Computed values

an isolated pair of neutral Ir and Bi atoms, lowest electronic state found, head-on collision, by centre-of-mass energy
functional: scalar-relativistic CCSD(T)
remark: not checked against measurements
r_min at 300 eV: 1.059 angstrom

SiO₂-on-silicon system with (110) substrate orientation, O atom (bonded to 2 Si at 1.59 to 1.72 Å with an angle of 130°; 2.3 Å from the defect's centre; 1.2 Å into the amorphous SiO2 from the interface) at interstitial H (charge -1; 0.1 Å into the Si from the interface) in a stack
functional: PBEsol ΔSCF on HSE06 geometries
remark: atoms' shifts narrowly missed their lab check; one small model of the interface
O 1s CLS vs. the same atom with the defect absent: -1.14 eV
O 1s ΔBE, initial-state part (with defect minus without, same atom): -1.09 eV
screening part of the defect-induced O 1s core-level shift (same atom, with vs. without the defect): -0.05 eV

CH₂NH* → CHNH* + H* on the Si-terminated TaSi₂(101̄2) surface
functional: r²SCAN+rVV10//rev-vdW-DF2
remark: the same calculation in rev-vdW-DF2 missed its lab check; the surface itself rearranges
activation barrier relative to the adsorbed reactant: 0.87 eV

O vacancy near the amorphous SiO₂/amorphous InGaZnO₄ interface, at a depth of 0.8 Å in amorphous InGaZnO₄ from interface 1
functional: HSE06
remark: one site in one model; a metastable level; the glass itself may hold the carrier; this method missed its lab check
(+1/0) charge transition level above the a-InGaZnO₄ VBM: 2.61 eV

gas-phase dissociative ionization e⁻ + SnCl2(NEtMe) → SnCl(NEtMe)⁺ + Cl + 2 e⁻
functional: r²SCAN-D4//ωB97X-D3(BJ)
remark: not checked against measurements
thermodynamic threshold (T = 0 K): 10.07 eV

the reaction H2O* → OH* + H* on Co/Si-terminated CoSi(100)
functional: rev-vdW-DF2
O–H distance in the transition state, breaking bond: 1.27 angstrom
TS imaginary mode frequency with a frozen slab (absolute value): 1201 cm^-1
transition-state net Bader charge of the adsorbate: -0.40 e
zero-point vibrational energy correction to the forward reaction barrier: -0.18 eV

Pt_5 on fully CH₃-terminated Si(111) (one CH₃ on each top Si atom), most stable cluster geometry obtained, surface reaction not included
functional: PBEsol
remark: the same calculation in r2SCAN+rVV10 missed its lab check; a larger cell may hold a lower, longer shape; rests on an intact structure that is metastable against reacting with the surface; the program warned about an electronic state; a cluster changed between flat and heaped in this method; the flat form may be barely stable, or a saddle
Eb/n relative to isolated gas-phase atoms (positive = bound): 3.80 eV

Σ27 (552)[1-10] symmetric tilt grain boundary in fcc Cu
functional: r2SCAN
minimum Cu–Cu separation: 2.35 angstrom

transition state for diffusion of H into the Si-terminated MnP-type RhSi(011) surface, axes b < a < c, 1.3 H atoms/nm², between its most stable site on the surface and that up to 2.15 Å deep
functional: rev-vdW-DF2
smaller of the two hydrogen normal-mode frequencies transverse to the reaction path with the host immobilized: 591 cm^-1
larger of the two hydrogen normal-mode frequencies transverse to the reaction path with the host immobilized: 1683 cm^-1

alpha-Al2O3 [R-3c], F on O's site next to Mg on Al's site, in its lowest form at each charge
functional: HSE06
remark: the supercell may bias an open shell's anisotropy; not checked against measurements
linear strain dependence of the formation energy under in-plane biaxial tension on (001), defect charge +1, Fermi level pinned at the valence band edge: -86 meV/%
strain sensitivity of the defect formation energy under [100] uniaxial tensile stress, signed minimum over orientations (q = +1, Fermi level at VBM): -49 meV/%
max ∂E_form/∂ε for [100] uniaxial stress, tension positive, maximum taken over orientations, charge state q = +1, εF = VBM: -8 meV/%

CHCHCHCCHCO* on Ir(111)
functional: optB88-vdW//rev-vdW-DF2
remark: the same calculation in rev-vdW-DF2 missed its lab check
ΔEf (vs. CH₄(g), H₂O(g), H₂(g)): 5.79 eV

amorphous InGaZnO₄ with a low mass density of 4.75 g cm⁻³, O atom (bonded to 2 In and 1 Ga; 3.39 Å from the defect) at an O vacancy holding one H (charge -1; as H on metal; the missing O was bonded to 2 In and 1 Ga; nearest metals Ga at 1.7 Å, In at 2.6 Å, Ga at 3.2 Å, Zn at 3.3 Å and In at 3.5 Å)
functional: r2SCAN
remark: such values missed their lab check; a learned potential made the glass; it may ionize in a larger cell; metals trap two of the electrons, and in HSE06 such forms are almost never as stable as charge +1; the sign means little, as η is near 1
¹⁷O quadrupolar coupling constant C_Q: 5.14 MHz
quadrupolar asymmetry: 0.94